DFT results

Compound  System  Functional  Remark  Result
IrCl₃* → IrCl₂* + Cl* on Ir(111) precovered with 9.7 O/nm²  supercell area of 1.03 nm²  harmonic transition-state theory on RPBE//rev-vdW-DF2  the layer rearranges into a higher form than its reference, and a lower one may exist; the search may have missed a lower arrangement of the layer; may be too fast, as any rise to the separated fragments isn't counted  log10 of the forward rate coefficient in s⁻¹ at 200 °C 8.3; log10 of the forward rate coefficient in s⁻¹ at 300 °C 9.2; log10 of the forward rate coefficient in s⁻¹ at 400 °C 9.9; log₁₀ of the reaction probability per gas-surface collision at 300 °C, without blocking by the layer -2.8
the reaction Rh(C2H4)2(Cp)* → Rh(C2H4)2* + (Cp)* on Rh(211) precovered with 11.2 H per nm²  1.78 nm² cell  harmonic transition-state theory on RPBE//rev-vdW-DF2  an adsorbate's ring lies on the surface, and has nearly left its metal; an adsorbed state may be short-lived; no saddle, as the path falls straight to the products; may be too fast, as any rise to the separated fragments isn't counted; the reactant is unbound in this method, so this means little  log10 of the forward rate coefficient in s⁻¹ at 200 °C 10.8; log10 of the forward rate coefficient in s⁻¹ at 300 °C 11.3; log10 of the forward rate coefficient in s⁻¹ at 400 °C 11.6